The band of the Al-O stretch of OH bonded to two Al (the higher in wavenumber of 2 such; 3 modes per cell) at the reacting site after the step O-H* + Hf(MeCp)2Me(OMe) → O-Hf(MeCp)2(OMe)* + CH4 on hydroxylated α-Al₂O₃(0001) slab bearing 15.3 bridging OH per square nanometer of surface (computational cell 1.4 nm² in area) was studied in r2SCAN+rVV10 (remark: such values missed their lab check in r2SCAN+rVV10; the product may have lower forms), where its harmonic wavenumber of the band's lowest mode equals 693 cm-1 and its harmonic wavenumber of the band's highest mode equals 724 cm-1.

One Kr atom in Si₂₂C₂₂O₃₃H₆₆ model of organosilicate glass (SiCOH) with a methyl-to-silicon ratio of 1 (bottleneck geometry for a single cell: centre to nearest atom of the empty glass 1.96 Å, shortest guest–glass separation Kr···H 2.66 Å) was studied in r2SCAN+rVV10 (remark: not checked against measurements; the glass is a bond-switching model), where its barrier to permeation (highest point of the easiest path through the glass, relative to the free gas) equals 0.69 eV, its barrier to diffusion (highest point of the easiest path through the glass, relative to the lowest site) equals 0.84 eV and its zero-point correction to the barrier to permeation equals 0.01 eV.

a regular Zr-O bond near the interface of orthorhombic Hf0.5Zr0.5O2(100) on amorphous SiO2 (0.6 Å into the orthorhombic Hf0.5Zr0.5O2 from interface 1, total charge 0, reaction: Zr-O + H2O → Zr-OH + H-O) was studied in r²SCAN (remark: one path at one site in one model; a route with other bond changes is lower; not checked against measurements), where its forward barrier equals 0.28 eV and its reverse barrier equals 0.65 eV.

Within r²SCAN, an O vacancy with added 2 H near the interface of amorphous HfO2 on amorphous SiO2 (model 2) (1.0 Å into the amorphous HfO2 from interface 1) (remark: one site in one model; the passivant doesn't stay bonded at the defect; a nearby site is lower; a lower state of another sort isn't counted; the same calculation in HSE06 missed its lab check) is found to have a transition level above valence band of amorphous HfO2 (+4/+2) of 1.92 eV.

Within RPBE on r2SCAN geometries, zirconium replacing scandium (ZrSc) in ScAl₃ (Pm3̄m) (chemical potentials bounded by the elemental phases or spontaneous vacancy formation, competing compounds not considered) (remark: not checked against measurements) is found to have a solution energy (Al-rich, Zr from bulk Zr) of -1.90 eV and a solution energy (Sc-rich, Zr from bulk Zr) of -0.15 eV.

a regular Ge-Ge bond near the interface of nitrided GeO2 on Ge(001) (1.1 Å into the Ge from interface 2, total charge 0, reaction: among the atoms of Ge-Ge + NH3, a step that breaks Ge-N, Ge-Ge and N-H and forms Ge-H, Ge-H, Ge-O and Ge-N) was studied in r2SCAN + harmonic transition-state theory (remark: one path at one site in one model; a more direct path may be much lower; an end point may not be fully relaxed; more than one step, with one saddle converged; only H's modes are counted; no tunnelling; not checked against measurements), where its kinetic isotope effect on the reverse rate, hydrogen over deuterium (at 125 °C) equals 1.8 and its kinetic isotope effect on the reverse rate, hydrogen over deuterium (at 400 °C) equals 1.6.

Within r²SCAN, substitutional La on the Ni site in amorphous Ni₅₀Zr₅₀ (unweighted average over sites) (remark: not checked against measurements; a learned potential made the glass; only 1 site gave a value; sites were chosen for an easy hop of the host's atom) is found to have a barrier to hop into a neighbouring Ni vacancy of 0.16 eV.

the gas-phase dissociative electron attachment e⁻ + Si(iBu)Cl3 → SiCl3⁻ + iBu was studied in CCSD(T)//ωB97X-D3(BJ) (remark: not checked against measurements), where its thermochemical threshold energy at 0 K equals 1.02 eV.

Within PBEsol, a single CuInP₂S₆-type layer of AgScP₂Se₆ (polarization up, relaxed from polar initial positions) (remark: the same calculation in r2SCAN+rVV10 missed its lab check; it has no polar well) is found to have a height of the mobile cation above the layer's middle of 0.000 Å.

An O atom (neighbours Ga at 1.83 Å (which has 4 O), Zn at 2.02 Å (4 O), In at 2.09 Å (5 O); 2.58 Å from the defect) at an O vacancy (charge +2; the missing O was bonded to 2 In, 1 Ga and 1 Zn; nearest metals Zn at 2.2 Å, Ga at 2.3 Å, In at 2.5 Å, In at 2.5 Å and Ga at 3.2 Å) in amorphous multicomponent oxide with In, Ga and Zn cations in a mole ratio of 4:1:1 was studied in r²SCAN (remark: not checked against measurements; a learned potential made the glass; includes a lasting rearrangement of the glass; without the cell's charged background, about 0.2 eV higher per unit of positive charge; with the core hole its sign may differ), where its initial-state O 1s binding-energy shift (relative to its element's mean in the defect-free film) equals 0.21 eV and its initial-state O 1s binding-energy shift (relative to the same atom without the defect) equals 0.35 eV.

The reaction Si-O + H2S → Si-SH + H-O of one molecule with one Si-O bond in OSG (SiCOH) with one methyl group per three Si atoms (modeled as Si₃₀C₁₀O₅₅H₃₀) (once the molecule has reacted with one 1.62 Å bond between the attacked Si (bonded to 4 O) and the leaving O (bonded to 2 Si, bond angle 122°), selected for its low transition state) was studied in r2SCAN+rVV10 (remark: the glass is a bond-switching model), where its distance from the attacked Si to the leaving O equals 2.89 Å, its distance from the attacked Si to the molecule's S equals 2.11 Å, its distance from the molecule's S to the transferred H equals 3.13 Å and its distance from the leaving O to the transferred H equals 0.97 Å.

the reaction SiH3CH3* → SiH2CH3* + H* on Si-terminated C54-TiSi2(111) precovered with 17.6 Ti per nm² (1.36 nm² cell) was studied in RPBE//rev-vdW-DF2 (remark: the program warned about an electronic state; an adsorbed state may be short-lived; it may split as it lands), where its activation barrier from the adsorbed reactant equals 0.03 eV.

An O atom (bonded to 3 Al at 1.74 to 1.85 Å; 4.5 Å from the defect's centre; 5.3 Å into the amorphous Al2O3 from the interface) at an O vacancy (charge 0; 3.7 Å into the amorphous Al2O3 from the interface) in a stack of bilayer of a-Al₂O₃ on top of a-SiO₂ was studied in r2SCAN ΔSCF on HSE06 geometries (remark: atoms' shifts narrowly missed their lab check; one small model of the interface), where its core-level O 1s binding-energy shift (relative to the same atom without the defect) equals -0.02 eV.

Beryllium replacing gallium (BeGa) in β-Ga₂O₃ (charge 0, spin 1/2, on the Ga site with 4 O at a mean 1.84 Å, about Cs symmetry, nucleus: Ga with 6 O at 1.92 to 2.09 Å, 2.09 Å from the atom with the most spin, mean of 2 alike) was studied in r2SCAN on HSE06 geometries, where its quadrupole coupling eQVzz/h of ⁶⁹Ga equals 18.5 MHz and its net spin on the atom (in its Voronoi cell) equals -0.007 electrons.

Within r2SCAN+rVV10, H-terminated 4H-SiC(0001̄) (one H per top C atom) after adsorption of 12.2 O per nm² (periodic surface cell, 0.98 nm² in area) (remark: a rebuilt layer, which a real surface needn't reach; on the hexagonally stacked one of this polytype's two terraces) is found to have a mean Bader charge before the modification (surface Si bonded to 1 O of the added atoms) of 2.90 e, a mean Bader charge after the modification (surface Si bonded to 1 O of the added atoms) of 3.05 e, a mean length of the intact back bonds to C before the modification (surface Si bonded to 1 O of the added atoms) of 1.878 Å and a mean length of the intact back bonds to C after the modification (surface Si bonded to 1 O of the added atoms) of 1.870 Å.

An O atom (bonded to 3 Ga; 2.87 Å from the defect) at an O vacancy holding one H (charge +1; as H on metal; the missing O was bonded to 3 Ga; nearest metals Ga at 1.9 Å, Ga at 2.0 Å, Ga at 2.1 Å, Ga at 3.0 Å and Ga at 3.5 Å) in amorphous Ga-Zn oxide (Ga:Zn = 5:1) was studied in LAK on r2SCAN geometries (remark: such values missed their lab check; a learned potential made the glass), where its quadrupole coupling C_Q of ¹⁷O equals 3.81 MHz.

Within ωB97M-V//r2SCAN+rVV10, the reaction GaBr2* + F* → Ga vacancy + GaFBr2(g) at a top Ga atom (originally bonded to 5 F) on fivefold site on the (011̄2) surface of GaF₃ (periodic surface cell, 2.01 nm² in area) (remark: not checked against measurements; a state may be metastable) is found to have a desorption energy of the etch product of 3.54 eV.

Within RPBE + harmonic transition-state theory on rescaled rev-vdW-DF2 geometries and vibrations, inward diffusion of F at the Ni-terminated δ-Ni2Si(100) surface (axes b < a < c, the most weakly bound atom of an adsorbed layer of 5.7 F atoms/nm² (3 per cell), with the others left on the surface, from its most stable site on the surface to that up to 2.15 Å deep) (remark: not checked against measurements; the saddle leads to a state with another adatom moved) is found to have a log10 of the rate constant in s⁻¹ (200 °C) of -22.9, a log10 of the rate constant in s⁻¹ (300 °C) of -16.7 and a log10 of the rate constant in s⁻¹ (400 °C) of -12.4.

Within optB88-vdW on rev-vdW-DF2 geometries, an ordered monolayer of the carboxylic acid C7H5F9O2 (R-COOH → RCOO* + ½ H2, R = 1H,1H,2H,2H-perfluorohexyl) on bare Co(0001) (3.17 molecules per nm², 1 per cell) (remark: this kind of calculation missed its lab check; such changes were mostly too negative; noisy by about 0.05 eV) is found to have a change in work function on coating of -0.18 eV.

Within RPBE//r2SCAN+rVV10, the removal of one surface atom as CF4(g) on diamond(111), with one H on each top C atom, after replacing 13.7 H per nm² by F (periodic surface cell, 0.88 nm² in area) (remark: not checked against measurements; an upper bound) is found to have a removal energy (at the easiest site found, with any ligands taken from the surface) of 5.62 eV.

The reaction Si-O + HBr → Si-Br + H-O of one molecule with one Si-O bond in MgSiO₃ in the amorphous state (mean from a sample of 3 typical bonds) was studied in r2SCAN+rVV10 (remark: this method missed its lab check on reaction energies; a learned potential made the glass; the search is unsure in glasses with a metal; many such bonds gave no path; at some sites the attacked bond doesn't fully break; at some sites it includes a lasting rearrangement of the glass), where its reaction energy (from the free gas and the empty glass, negative if favourable) equals 1.37 eV.

Within DD-PBE0 on HSE06 geometries, a complex of substitutional tellurium and substitutional germanium (TeSi–GeSi) in Si (charge +1, spin 1/2, about C3v symmetry, nucleus: Si with 4 Si at 2.35 to 2.36 Å, 8.17 Å from the atom with the most spin, mean of 6 alike) (remark: probably depends on the cell's size; sensitive to the k-mesh; the isotropic part lacks core polarization) is found to have an isotropic ²⁹Si hyperfine coupling a of -16.5 MHz and an axial ²⁹Si hyperfine coupling b (A∥ = a + 2b) of -0.24 MHz.

the reaction of water with Ge(OH)₃-OSiH₃ (SiGe oxide cluster model) that breaks the Ge–O bond in aqueous solution (microsolvated by 4 additional waters, in pure water, associative channel) was studied in ωB97M-V/SMD//B3LYP-D4 (remark: this method missed its lab check), where its Gibbs energy of the reactant complex relative to the separated reactants (25 °C) equals 16.3 kJ/mol, its Gibbs energy of the first intermediate relative to the separated reactants (adduct, 25 °C) equals 30.6 kJ/mol, its Gibbs energy of the second intermediate relative to the separated reactants (adduct, 25 °C) equals 52.9 kJ/mol, its Gibbs energy of the third intermediate relative to the separated reactants (adduct, 25 °C) equals 45.2 kJ/mol and its Gibbs energy of the product complex relative to the separated reactants (25 °C) equals 25.6 kJ/mol.

Within PBEsol, vacancy-compensated Tm-doped Pca2₁ Hf₀.₅Zr₀.₅O₂, Tm on 6.25% of cation sites and vacancies on 1.56% of O sites (unstressed, one Hf₁₅Zr₁₅Tm₂O₆₃ SQS, uniform polarization inversion, polar → tetragonal → reversed polar) (remark: the same calculation in r2SCAN+rVV10 missed its lab check; real films switch at far lower fields) is found to have an intrinsic coercive field from the path's steepest slope (forward) of 10.2 MV/cm and an intrinsic coercive field from the path's steepest slope (backward) of 8.8 MV/cm.

A C atom (bonded to 3 H and N; one of 8 alike) of intact adsorbed Zr(NMe2)4 on a-InGaZnO₄ with OH coverage of 6.9 nm⁻² (adsorbed at an areal density of 0.86/nm²) was studied in r2SCAN ΔSCF on r2SCAN+rVV10 geometries (remark: not checked against measurements; one small patch, and a learned potential made the glass; the surface is metastable, as it has a lower form; at best metastable, as a reacted form is lower), where its core-level C 1s binding-energy shift (relative to C bonded to 3 H and N in gaseous Zr(NMe2)4, a mean over 8 such atoms) equals -0.34 eV, its initial-state part of the C 1s shift (relative to C bonded to 3 H and N in gaseous Zr(NMe2)4, a mean over 8 such atoms) equals 0.48 eV and its final-state (screening) part of the C 1s shift (relative to C bonded to 3 H and N in gaseous Zr(NMe2)4, a mean over 8 such atoms) equals -0.82 eV.

Within LDA, polar orthorhombic (Pca21) Hf₀.₂₅Zr₀.₇₅O₂ with Si on 3.12% of the cation sites (stress-free, Zr₂₄Hf₇SiO₆₄ SQS supercell, one configuration) (remark: not checked against measurements) is found to have a mean optical permittivity of 5.38.

the metathesis reaction WOCl₄ + GeH₄ → WH(O)Cl₃ + GeH₃Cl in the gas phase was studied in transition-state theory with Eckart tunneling on ωB97M-V//ωB97X-D3(BJ) (remark: not checked against measurements; part of the path wasn't followed, so the barrier may be higher), where its log10 of the rate constant in cm³ molecule⁻¹ s⁻¹ (100 °C, high-pressure limit) equals -26.5, its log10 of the rate constant in cm³ molecule⁻¹ s⁻¹ (200 °C, high-pressure limit) equals -23.7, its log10 of the rate constant in cm³ molecule⁻¹ s⁻¹ (300 °C, high-pressure limit) equals -21.8 and its log10 of the rate constant in cm³ molecule⁻¹ s⁻¹ (400 °C, high-pressure limit) equals -20.5.

Within binary-encounter-Bethe (BEB) theory on G0W0 levels//ωB97X-D3(BJ), gaseous SiMe2(NMe2) (name: (dimethylamido)dimethylsilicon) (remark: not checked against measurements) is found to have an electron-impact ionization rate coefficient (Maxwellian electrons, kT = 2 eV) of 9.7e-16 m³/s, an electron-impact ionization rate coefficient (Maxwellian electrons, kT = 3 eV) of 5.6e-15 m³/s, an electron-impact ionization rate coefficient (Maxwellian electrons, kT = 5 eV) of 3e-14 m³/s and an electron-impact ionization rate coefficient (Maxwellian electrons, kT = 10 eV) of 1.4e-13 m³/s.

Within rev-vdW-DF2, the step ZrCl₄* + AlI₃* → AlClI₃* + ZrCl₃* on ZrAl₃(110) (D0_23 structure, Al-terminated) (remark: this method puts whole depositions too far uphill) is found to have a reaction energy (each species adsorbed separately) of 1.58 eV.

An O atom (bonded to 3 Zr at 2.05 to 2.11 Å; 2.3 Å from the defect's centre; 1.6 Å into the amorphous ZrO2 from the interface) at an O vacancy (charge -1; spin moment 1 μB; 1.9 Å into the amorphous ZrO2 from the interface) in a stack of bilayer of a-ZrO₂ on top of a-Al₂O₃ was studied in HSE06 ΔSCF (remark: atoms' shifts narrowly missed their lab check; one small model of the interface; the mean of any spin-split line), where its core-level O 1s binding-energy shift (relative to the same atom without the defect) equals -0.35 eV.

An O atom (bonded to 3 Ga and 1 Zn; 2.61 Å from the defect) at an O vacancy (charge 0; the missing O was bonded to 2 Ga and 1 Zn; nearest metals Ga at 1.6 Å, Zn at 1.7 Å, Ga at 2.2 Å, Ga at 2.6 Å and In at 3.3 Å) in amorphous multicomponent oxide with In, Ga and Zn cations in a mole ratio of 1:4:1 was studied in LAK on r2SCAN geometries (remark: such values missed their lab check; a learned potential made the glass), where its quadrupole coupling C_Q of ¹⁷O equals -2.77 MHz.

Within r2SCAN+rVV10, the band of the Si-O stretch of OH bonded to Si (mixed with the bend of OH bonded to Si; motion of the slab's own bonds; 5 modes per cell) at the reacting site after the step Hf-O-H* + AlMe3 → Hf-O-AlMe2* + CH4 (earlier: HfCl4 binds at O-H and loses Cl as HCl, then H2O replaces the grafted group's Cl with OH, releasing HCl (three times)) on α-cristobalite SiO2(101) with 4.9 single silanols per nm² (1.6 nm² cell) (remark: not checked against measurements; the product may have lower forms) is found to have an infrared intensity (per cell, field normal to the surface) of 200 km/mol.